Calculated properties

Formula, Case, Method, Remark, Shortest Mo_ads–Cu_surf bond distance [Å]
adsorbed MoO₂Cl₂ on bare Cu(110), "adsorbed as the whole molecule, 0.93 per square nanometre", vdW-DF2, "partly dissociated, with a bond stretched by over 18%; at best metastable, as a reacted form is lower in r2SCAN+rVV10", 2.81